DFT results

crystal, case, functional, remark, energy of the overall reaction per atom removed [eV]
(01-12) InF3 surface, "reaction In* + 3 F* + 3 HBr(g) → In vacancy + InBr3(g) + 3 HF(g) at a top In atom (originally bonded to 6 F), 1.17 nm² cell", RPBE//r2SCAN+rVV10, r2SCAN+rVV10 missed its lab check on which materials etch, 1.02